## rock-salt MgO with 4 Be for Mg in 16 formula units, one quasi-random cell, (111) film at -1% biaxial strain, space group P1, pseudocubic axes a ≤ b ≤ c
PBEsol results
remark: the same calculation in PBEsol on the r2SCAN+rVV10 structure missed its lab check; for one orientation of the dopants
optical relative permittivity parallel to a: 3.19
ε_∞ along b: 3.19
optical permittivity ε_∞ along c: 3.18